Computed values

[r²SCAN] BaPbCdO₂Cl₂ [Cm], lattice parameters set to SrPbCdO₂Cl₂ values (remark: doubtful: two programs disagree under PBEsol): mean distance from the Ba site to its 3 nearest neighbours = 2.556 Å